Simulation summary

r2SCAN gives an ultrathin sheet of zirconium(IV) sulfide a lattice constant a of 3.693 angstrom and a thickness t measured between outermost atomic centres of 2.870 angstrom.

PBEsol predicts that Bi₃In₈P₅ [C2] has an E_f of 0.03 eV atom⁻¹.

r²SCAN+SOC gives AlCu₄Zr [F4̄3m] an electronic DOS in a window of about ±0.4 eV centered on the Fermi energy of 0.536 states/eV per atom.

r²SCAN+D3(BJ) gives a Br dopant on a S site (site 2 of 2) in TiHf₃S₄Se₄ [P3̄m1] (on 1 of 12 sublattice sites) a substitution energy of 0.40 eV.